First-principles data

PET-OMAD-S (machine-learned potential) gives TiSiC2 (R3m) a stiffness matrix element C44 of 35.54 GPa and a polycrystalline Poisson's ratio ν (Hill average) of 0.329.